Simulation summary

compound & functional & shortest interfacial contact distance [angstrom] & interface dipole potential [eV] \\
\hline
Pm-3m HfIr3(110) on Pmc21 ScAlN2(110) [wurtzite (10-10)] & r²SCAN+rVV10 & 2.02 & 1.64 \\